Computed values

Ca2Si3GeO10 (space group P-1) by HSE06 (remark: doubtful: it includes the strain energy of another functional's geometry) → ΔH_mix relative to CaGe2O5 (C2/c) and CaSi2O5 (C2/c) -18.15 meV per atom